Ba3Mg2Cu2P4 (P-3m1) by the study of doping limits (r2SCAN, against HSE06's band edges) → E_pin(p-type) − E_VBM -0.60 eV, E_CBM − E_pin for n-type doping 0.18 eV
tetragonal BaCN2 by the study of doping limits (r2SCAN, against HSE06's band edges) → E_pin(p-type) − E_VBM 1.58 eV, E_CBM − E_pin for n-type doping -0.46 eV
NaInTe2 (R-3m) by the study of doping limits (r2SCAN+rVV10, against HSE06's band edges) → E_pin(p-type) − E_VBM 0.41 eV, E_CBM − E_pin for n-type doping -0.55 eV
Na2MgNb4O8 (P2/m) by the study of doping limits (r2SCAN, against HSE06's band edges) → E_pin(p-type) − E_VBM -0.01 eV, E_CBM − E_pin for n-type doping 1.98 eV